First-principles data

| Crystal | Symmetry | System | Method | Calculated band gap [eV] |
|---|---|---|---|---|
| molybdenum rhenium sulfide Mo2ReS6 | P3m1 | P = 1.5 GPa | r²SCAN+rVV10 | 0.00 |